## hydrogen-covered silicon (001)-2×1 surface with its in-plane lattice parameter changed by −1.5%, neutral S atom on Si's site, cell cross-section 2.29 nm² parallel to the surface
r2SCAN+rVV10 results
remark: the dopant has lost some of that site's bonds
avg. S-host bond length (S in atomic layer 2): 2.29 Å

## H-covered GaP(001)-2×2, neutral S atom on P's site, one H on each dimer, 1.18 nm² cell
r2SCAN+rVV10 results
remark: includes a rearrangement of the surface
mean length of the S atom's bonds to the host (in the top atomic layer (a covered site)): 2.42 Å
mean length of the S atom's bonds to the host (in the top atomic layer (a threefold site next to one anion)): 2.28 Å
average sulfur–host bond length (sulfur in the third atomic layer): 2.34 Å
mean host–S bond length, layer 5: 2.44 Å